clean W(100), one impact of a neutral 8 eV He atom, incident along the normal, on a line that passes 1.08 Å from W at the top and 1.44 Å from W 1.5 Å below the top, slab at 0 K, depths below the host's highest atom, negative above it / r²SCAN molecular dynamics (remark: one trajectory, not a mean) / instantaneous projectile kinetic energy (t = 0.7 fs) 7.97 eV / instantaneous projectile kinetic energy (t = 4 fs) 7.90 eV / instantaneous projectile kinetic energy (t = 7.3 fs) 7.70 eV / instantaneous projectile kinetic energy (t = 10.7 fs) 6.87 eV / instantaneous projectile kinetic energy (t = 14.7 fs) 3.47 eV / instantaneous projectile kinetic energy (t = 19.2 fs) 4.99 eV